DFT results

formula & system & theory & remark & result \\
\hline
underdense amorphous InGaZnO4 of density 5.53 g/cm³ & O atom (neighbours Ga at 1.83 Å (which has 4 O), Ga at 1.85 Å (4 O), Zn at 2.06 Å (4 O)), sample 8, generated by quenching, no defect introduced & r²SCAN ΔSCF & not checked against measurements; a learned potential made the glass & O 1s core-level shift (CLS) from the mean O binding energy in the pristine film 0.20 eV \\
hydrogen-terminated silicon (111) with one hydrogen atom on each outermost silicon atom & O atom (in C5H3F6O2; bonded to H and C; donating an H bond to O) of reacted hexafluoroacetylacetone (enol) (turned into C5H3F6O2 (with H from the slab, on Si)), coverage 0.87 × 10¹⁴ cm⁻² & HSE06 ΔSCF on r²SCAN+rVV10 geometries & not checked against measurements; other products may be lower & core-level O 1s binding-energy shift (relative to O bonded to H and C in gaseous Hhfac) -2.24 eV \\
amorphous In-Ga-Zn oxide (In:Ga:Zn = 3:1:2) & O atom (neighbours Zn at 1.94 Å (which has 5 O), In at 2.00 Å (5 O), In at 2.08 Å (5 O); 3.76 Å from the defect) at interstitial H (charge -1; as H on metal; nearest metals In at 1.7 Å, Zn at 2.4 Å, Zn at 2.4 Å, Zn at 2.5 Å and In at 2.8 Å) & LAK ΔSCF on r²SCAN geometries & not checked against measurements; a learned potential made the glass; usually not the lowest form at this charge; without the cell's charged background, about 0.2 eV higher per unit of positive charge & O 1s core-level shift (CLS) from the mean O binding energy in the pristine film -0.85 eV \\
layer of (100)-oriented o-Hf0.5Zr0.5O2 with an amorphous Al2O3 underlayer & O atom (bonded to 2 Al at 1.87 to 1.93 Å, 1 Zr at 2.20 Å and 1 Hf at 2.22 Å; 0.4 Å into the orthorhombic Hf0.5Zr0.5O2 from the interface) in a stack & r²SCAN ΔSCF on HSE06 geometries & atoms' shifts narrowly missed their lab check; one small model of the interface; the alloy is an ordered stand-in & O 1s core-electron binding-energy shift ΔEb against the site-averaged value inside orthorhombic Hf0.5Zr0.5O2 0.52 eV \\